Compound	Case	Theory	Remark	Result
TiN(111), with a full layer of O in the places of the next N, and H on one O in three, carrying the product of Ru(chd)(CO)3 → Ru(chd)(CO)2* + CO	reaction Ru(chd)(CO)2* + H2 → RuH(chd)(CO)2* + H* (with that H on an atom that held the fragment), cell footprint 0.93 nm², gas pressure set to 10 Pa	transition-state theory on r²SCAN+rVV10	not checked against measurements; with estimated vibrations	log10 of the prefactor of the reaction from the adsorbed state in s⁻¹ (250 °C) 10.6; log10 of the rate constant of the reaction from the adsorbed state in s⁻¹ (250 °C) 4.4
a-HfO2 with an OH site density of 6.7 sites/nm²	reaction O-H* + Si2H6 → O-SiH3* + SiH4, cell footprint 1.19 nm², gas pressure set to 10 Pa	transition-state theory on r²SCAN+rVV10	this method missed its lab check on sticking probabilities; one patch of a glass that a learned potential made; with estimated vibrations	log10 of the prefactor of the reaction from the adsorbed state in s⁻¹ (250 °C) 10.6; log10 of the rate constant of the reaction from the adsorbed state in s⁻¹ (250 °C) 2.1
Cu(111) (clean surface)	reaction [C4H10O3P]* + MoO2Cl2 → Cl* + [C4H10O3P]MoO2Cl* at a full inhibitor layer of butylphosphonic acid (bound by BuPO3H2 → PC4H10O3* + ½ H2; 5.4 per nm²), cell footprint 1.48 nm², gas pressure set to 10 Pa	transition-state theory on r²SCAN+rVV10	not checked against measurements; a higher saddle may lie on the way; from a constrained structure, not a true saddle; the top is only an upper limit; the top may be a constrained point on the way into the layer; with estimated vibrations	log10 of the prefactor of the reaction from the adsorbed state in s⁻¹ (400 °C) 12.2
W(110) (clean surface)	reaction [C4H9S]* + SiH2I2 → I* + [C4H9S]SiH2I at a full inhibitor layer of butanethiol (bound by BuSH → C4H9S* + ½ H2; 6.1 per nm²), cell footprint 1.48 nm², gas pressure set to 10 Pa	transition-state theory on r²SCAN+rVV10	not checked against measurements; a higher saddle may lie on the way; from a constrained structure, not a true saddle; the top is only an upper limit; the top may be a constrained point on the way into the layer; with estimated vibrations	log10 of the prefactor of the reaction from the adsorbed state in s⁻¹ (400 °C) 12.9